Simulation summary

Q: What does r2SCAN+rVV10 give for Ba2SrTe2 in P4/mbm?
A: The mean Bader basin volume (Ba) is 31.4 Å³, the mean Bader basin volume (Sr) is 37.4 Å³ and the mean Bader basin volume (Te) is 49.5 Å³.

Q: What does r2SCAN meta-GGA give for Co3Ni7 in Amm2?
A: The resistivity times mean free path along worst axis is 8.72 ×10⁻¹⁶ Ω m² and the spin polarisation of current is 68 %.

Q: What does r2SCAN meta-GGA give for Zr6AgAl in I4/mmm?
A: The electrons per atom (filled shells, Zr 4d) is 3.1, the band centre from the Fermi level (filled shells, Zr 4d) is -1.49 eV, the electrons per atom (filled shells, Ag 4d) is 9.7, the band centre from the Fermi level (filled shells, Ag 4d) is -5.38 eV, the electrons per atom (filled shells, Al 3p) is 2.5 and the band centre from the Fermi level (filled shells, Al 3p) is -2.35 eV.

Task: estimate the r2SCAN meta-GGA result for Lu4Hf3O12 in P-1.
Answer: elastic constant (C24) 4.2 GPa, elastic constant (C25) -9.6 GPa, elastic constant (C26) 7.6 GPa, elastic constant (C34) 21.8 GPa, elastic constant (C35) -4.6 GPa and elastic constant (C36) -9.5 GPa